Crystal & System & Method & Remark & Log10 of an upper bound on the total one-step unimolecular decomposition rate in s⁻¹ (100 °C) & Log10 of an upper bound on the total one-step unimolecular decomposition rate in s⁻¹ (200 °C) & Log10 of an upper bound on the total one-step unimolecular decomposition rate in s⁻¹ (300 °C) & Log10 of an upper bound on the total one-step unimolecular decomposition rate in s⁻¹ (400 °C) \\
\hline
gaseous Sc(Me-amd)3 & 10 Pa in 100 Pa of N2, Me-amd: N,N'-dimethylacetamidinate & unimolecular rate theory on ωB97M-V//PBE0-D3(BJ) & this method missed its lab check on main-group rates & -20.1 & -11.9 & -6.6 & -2.8 \\